Simulation summary

| crystal | symmetry | case | functional | surface energy σ [J m⁻²] |
|---|---|---|---|---|
| Ag4TeS5 | I4/m | (3 0 1) slab | r2SCAN+rVV10 | 0.62 |